Calculated properties

C₁₀H₁₁FINO₂ in P1̄ / r2SCAN+rVV10 / formation energy per atom: -0.27 eV/atom
MnRh5Zn2 in I4/mmm / r²SCAN / formation energy per atom: -0.29 eV/atom